Simulation summary

HSE06 hybrid DFT predicts that Sn5SiGe6 (P3m1) (-3% biaxial strain in the (0001) plane) has a computed electronic band gap of 0.00 eV.